{"compound": "LiCdSeCl", "space_group": "R3m", "method": "GGA-PBEsol", "lowest zone-center optical phonon frequency (negative if imaginary) [cm-1]": 52.84, "orientation-averaged phonon thermal conductivity at room temperature [W m⁻¹ K⁻¹]": 3.434, "κ_lat ⊥ c at room temperature [W m⁻¹ K⁻¹]": 3.907, "lattice thermal conductivity κL along c at room temperature [W m⁻¹ K⁻¹]": 2.490, "isotopically pure lattice thermal conductivity κ_pure at room temperature, averaged over x, y and z [W m⁻¹ K⁻¹]": 3.483, "average ε∞": 4.673}
{"compound": "ordered Ba0.5Sr0.5PtO3", "space_group": "Amm2", "system": "in the BaCaPt2O6 lattice", "method": "GGA-PBEsol", "lowest zone-center optical phonon frequency (negative if imaginary) [cm-1]": 89.96}